DFT results

orthorhombic FeCoNi2 in Imm2, on the lattice of RuCoNi2 by MVS => average DOS within approximately ±0.2 eV of the Fermi level 0.887 states/eV per atom, mean magnitude of the group velocity on the Fermi surface 3.206 10⁵ m/s, spin polarization near the Fermi level -70.74 %, largest local spin magnetic moment μ_spin 2.973 μ_B
tetragonal Ge2Zn2STe3 in P4/mmm by PBEsol => average DOS within approximately ±0.2 eV of the Fermi level 0.234 states/eV per atom